SCC-DFTB (tight binding) gives Si (space group C2/m) (+3% biaxial strain in the (001) plane) a strain energy per atom of 19.10 meV atom⁻¹ and a mean biaxial stress (tension positive) of 4.674 GPa.
MACE-MPA-0 (machine-learned potential) predicts that Zn$_{4}$InGaO$_{7}$ (space group P6$_{3}$/mmc) (-1.2% biaxial strain parallel to (0001)) has a strain energy per atom of 2.693 meV atom⁻¹ and a mean biaxial stress (tension positive) of -2.985 GPa.
MACE-MPA-0+D3(BJ) (machine-learned potential) gives InGa$_{4}$As$_{2}$Sb$_{3}$ (space group Imm2) (+2% biaxial strain parallel to (001)) a strain energy per atom of 4.032 meV atom⁻¹ and a mean biaxial stress (tension positive) of 1.151 GPa.
DFT-LDA predicts that NaGaO$_{2}$ (space group R$\bar{3}$m) (+2% biaxial strain parallel to (0001)) has a strain energy per atom of 9.004 meV atom⁻¹ and a mean biaxial stress (tension positive) of 7.023 GPa.
HSE06 hybrid DFT predicts that InGa$_{3}$As$_{2}$Sb$_{2}$ (space group R3m) (-3% biaxial strain parallel to (11$\bar{2}$0)) has a strain energy per atom of 19.76 meV atom⁻¹ and a mean biaxial stress (tension positive) of -3.818 GPa.
PET-MAD-S 1.6+D3(BJ) (machine-learned potential) gives ZnAsS$_{3}$ (space group C2/m) (+1% biaxial strain parallel to (001)) a strain energy per atom of 1.874 meV atom⁻¹ and a mean biaxial stress (tension positive) of 1.423 GPa.
r2SCAN meta-GGA predicts that Al2BAs3 (space group Imm2) (+1% biaxial strain in the (100) plane) has a strain energy per atom of 2.664 meV atom⁻¹ and a mean biaxial stress (tension positive) of 2.142 GPa.
rev-vdW-DF2 predicts that NaLiAg$_{2}$HfS$_{4}$ (space group P$\bar{4}$2m) ((001) plane strained biaxially by +2%, remaining dimensions unchanged) has a strain energy per atom of 4.290 meV atom⁻¹ and a mean biaxial stress (tension positive) of 1.422 GPa.